1. GaBP₂ (#115): GGA-PBE (remark: doubtful: it includes the strain energy of another functional's geometry) energy of mixing ΔE_mix (reference states: BP and GaP, both in space group F4̄3m) 230.1 meV atom⁻¹